DFT-r2SCAN gives a Ga atom (bonded to 4 O; 3.53 Å from the defect) at an O vacancy (charge 0; the missing O was bonded to 2 In and 1 Ga; nearest metals Ga at 1.8 Å, In at 1.8 Å, In at 2.7 Å, Ga at 2.9 Å and Zn at 3.3 Å) in amorphous InGaZnO4 of low density (5.53 g/cm³) (remark: not checked against measurements; a learned potential made the glass; with the core hole its sign may differ) an initial-state Ga 1s binding-energy shift (relative to its element's mean in the defect-free film) of -0.11 eV and an initial-state Ga 1s binding-energy shift (relative to the same atom without the defect) of 0.07 eV.